First-principles data

Crystal & Space group & Functional & Remark & Kinetic barrier to dissociation of surface-bound NH3 with the r2SCAN meta-GGA [eV] & Dissociative adsorption barrier of gas-phase NH3 (r2SCAN) [eV] & E_FS(NH3 dissociation, adjacent fragments, r²SCAN) [eV] & r2SCAN saddle-point energy for NH3 dissociation [eV] \\
\hline
GdHg2(10-11) surface & P6/mmm, #191 & r²SCAN & on (10−11), N next to Gd, H to Gd and Hg & 1.13 & 0.03 & -0.84 & 0.032 \\